Calculated properties

We ran ωB97M-V//ωB97X-D3(BJ) on the gas-phase dissociation SiF2(OSiMe3)⁺ (rearranged) → SiF2 + OSiMe3⁺ (rearranged) (remark: not checked against measurements) and found that its energy of dissociation at 0 K is 3.65 eV. We ran r2SCAN with semicore states on an O atom (bonded to 2 In and 1 Ga at 1.81 to 2.14 Å) in amorphous In-Ga-Zn-O (In:Ga:Zn = 3:1:2) (quenched, defect-free, sample ID 6) (remark: such values missed their lab check; a learned potential made the glass) and found that its C_Q(¹⁷O) is 5.23 MHz. When the Ge-vacancy pair (Ge_Si–Vac_Si) in diamond cubic Si (Fd-3m) (M_tot = 1 μ_B at q = +1, M_tot = 0 μ_B at q = 0) is calculated with HSE (remark: the spin is unsure), the offset ΔQ of the potential energy curve minima for charge states +1 and 0 is 6.34 amu^½ Å and the peak atomic displacement for the +1/0 charge-state pair is 0.55 Å. When the reaction Ti(NH)I4* → Ti(NH)I3* + I* on N/Ti-terminated TiN(100) is calculated with r2SCAN+rVV10//rev-vdW-DF2 (remark: this method puts whole depositions too far uphill), the ΔEr (each adsorbed species calculated separately) is -1.24 eV. We ran transition-state theory on optB88-vdW//r2SCAN+rVV10 on trimethoxy(propyl)silane adsorbed on hydroxylated (-111) surface of monoclinic ZrO2, with 4.5 bridging OH groups per nm² (1.33 nm² surface unit cell, gas-phase pressure of 10 Pa) (remark: not checked against measurements; includes a rearrangement of the surface) and found that its log10 of the equilibrium site occupancy (fraction of sites) by the intact molecule at 250 °C, neglecting reactions is -0.8. When the gas-phase dissociative electron attachment e⁻ + EtCp → C7H8⁻ (SMILES CCC1=CC=C[C]1) + H (parent molecule: ethylcyclopentadienyl radical) is calculated with B2GP-PLYP-D3(BJ)//ωB97X-D3(BJ) (remark: not checked against measurements), the thermochemical threshold Eth(0 K) is 3.11 eV. We ran r2SCAN on r2SCAN+rVV10 geometries on a C atom (in C2H6NSn; bonded to 3 H and N; one of 2 alike) of the adsorbed product of the step O-H* + (O)2Sn(NMe2)2* → (O)3Sn(NMe2)* + HNMe2 (earlier: Sn(NMe2)4 binds at O-H and loses NMe2 as HNMe2, then the grafted group loses NMe2 as HNMe2 to another O-H) on a-SiO2 (4.1 OH/nm²) (surface coverage 0.69 nm⁻²) (remark: one small patch, and a learned potential made the glass; the surface is metastable, as it has a lower form; the product may have lower forms) and found that its ground-state Bader charge of C is 0.36 e, its atoms-in-molecules (AIM) charge on C with the core vacancy present and its charge counted is -0.78 e, its gain in QTAIM electron population of the adsorbate due to the core hole (exaggerates the charge transfer) is 0.16 and its spread of the C 1s initial-state shifts across like atoms (highest minus lowest) is 0.19 eV. We ran ωB97X-D3(BJ) on gaseous GaMe2(SiCl3)⁺ (doublet, cation of: dimethyl(trichlorosilyl)gallium) and found that its distance between the central Ga atom and a coordinating C atom is 1.927 Å, its internuclear separation R(Ga–Si) is 2.693 Å, its C–Ga–C valence angle is 158 ° and its bond angle ∠(C–Ga–Si) is 101 °. When the aqueous conversion of [YF(H2O)7]²⁺ (dodecahedral, singlet) to [YF(H2O)8]²⁺ (capped square antiprismatic, singlet) (balanced with H2O(l)) is calculated with LC-ωPBE-D3(BJ)/SMD//B3LYP-D4 with no outer waters (remark: not checked against measurements), the standard free energy change ΔG° at 25 °C is 20.2 kJ/mol. When nitrogen in-diffusion at Mo(110) (θ_N = 5.3 nm⁻² (3 atoms/cell), least-bound adatom, IS: lowest on-surface minimum, FS: lowest subsurface minimum at depth ≤ 2.15 Å, rest of the adlayer still adsorbed) is calculated with r2SCAN+rVV10 on rescaled rev-vdW-DF2 geometries (remark: not checked against measurements), the effective barrier for the overall process, ZPE not included is 2.31 eV. We ran r²SCAN on the 96 O atoms in amorphous In-Ga-Zn-O (In:Ga:Zn = 5:1:3) (quenched, defect-free, sample ID 3) (remark: not checked against measurements; a learned potential made the glass) and found that its standard deviation of per-atom O 1s binding-energy shifts in the initial-state approximation is 0.29 eV, its min. O 1s ΔEB (initial state, vs. mean) is -0.91 eV and its highest O 1s binding energy shift from the atoms' average in the initial-state approximation is 0.79 eV. When orthorhombic Pca21 HfO2 in which Y atoms clustered next to one another take 12.5% of the metal sites and 3.12% of the O atoms are removed to balance the charge (fully relaxed Hf28Y4O62 supercell) is calculated with r²SCAN (remark: not checked against measurements), the average ion-clamped dielectric constant ε∞ is 4.57.